{"formula": "Sn2Ge3", "sg": "R3m, No. 160", "xc": "r2SCAN+SOC", "calculated energy gap [eV]": 0.00}
{"formula": "NiWTi2", "sg": "P4/mmm, No. 123", "xc": "PBEsol", "density of states N(E) averaged over approximately EF ± 0.2 eV [states/eV per atom]": 0.918, "Fermi velocity averaged over the Fermi surface [10⁵ m/s]": 3.281, "modulus of rigidity (Hill average) [GPa]": 61.59, "isotropic Young's modulus in the Voigt–Reuss–Hill (VRH) scheme [GPa]": 166.3, "stiffness matrix element C11 [GPa]": 259.3, "stiffness matrix element C12 [GPa]": 179.6}
{"formula": "In4NP3", "sg": "R3m, No. 160", "xc": "r²SCAN", "V/N [Å³/atom]": 23.1}
{"formula": "SnSrS2", "sg": "P4/mmm, No. 123", "xc": "r²SCAN", "V/N [Å³/atom]": 26.1}
{"formula": "BiCuMgK3O6", "sg": "C2, No. 5", "xc": "r²SCAN", "remark": "doubtful", "orientationally averaged effective hole mass (harmonic average) [m_0]": 6.257}
{"formula": "Y2ScP", "sg": "R-3m, No. 166", "xc": "PBEsol", "enthalpy of formation [eV per atom]": -0.65}
{"formula": "D03 AlCu3", "case": "-1% biaxial strain in the (111) plane", "xc": "HSE06", "calculated energy gap [eV]": 0.00}
{"formula": "NiRaBr6", "sg": "R-3m, No. 166", "xc": "PBEsol", "calculated energy gap [eV]": 0.00}
{"formula": "RuTiK2O6", "sg": "Fm-3m, No. 225", "xc": "HSE06", "Voigt-Reuss-Hill Poisson ratio ν_VRH": 0.246, "polycrystalline longitudinal sound velocity [km/s]": 8.579, "vt (polycrystal) [km/s]": 4.982, "elastic Debye temperature θD [K]": 729.3}
{"formula": "AlSrNaH6", "sg": "F-43m, No. 216", "xc": "HSE06", "remark": "doubtful: it includes the strain energy of another functional's geometry", "enthalpy of formation [eV per atom]": -0.34}
{"formula": "Zr2HfN", "sg": "Immm", "xc": "HSE06", "remark": "doubtful: it includes the strain energy of another functional's geometry", "enthalpy of formation [eV per atom]": -0.99}
{"formula": "Ti3Mn2Pd", "sg": "P4/mmm", "xc": "SevenNet-0 (machine-learned potential)", "modulus of rigidity (Hill average) [GPa]": 67.89, "isotropic Young's modulus in the Voigt–Reuss–Hill (VRH) scheme [GPa]": 180.9, "stiffness matrix element C11 [GPa]": 289.6, "stiffness matrix element C12 [GPa]": 168.6, "stiffness matrix element C13 [GPa]": 137.6, "stiffness matrix element C33 [GPa]": 198.4}
{"formula": "InPS3", "sg": "Cmc2_1, No. 36", "xc": "MACE-MPA-0+D3(BJ) (machine-learned potential)", "enthalpy of formation [eV per atom]": -0.36}
{"formula": "B8 beryllium selenide", "xc": "RPA@r2SCAN", "enthalpy of formation [eV per atom]": -0.48}
{"formula": "Ca2Zn2OSe2F2", "sg": "I4/mmm", "xc": "TASK", "remark": "doubtful", "electron effective mass m* [m_0]": 0.38}
{"formula": "La6Sn3O2", "sg": "I4/mmm", "xc": "PBEsol", "remark": "without LO-TO splitting", "top zone-centre optical mode [cm⁻¹]": 286}